First-principles data

At the r2SCAN+rVV10 level, borcarite Ca4Mg[B4O6(OH)6](CO3)2 shows a me*[010] of 1.3 m₀, an effective electron mass at 2° to the c direction of 1.3 m₀ and an electron eff. mass (2° off the (100) normal) of 8.3 m₀.
At the r2SCAN+rVV10 level, PaOI [R-3m, No. 166] shows an electron effective mass in the ab plane of 3.2 m₀ and a me* along c of 17 m₀.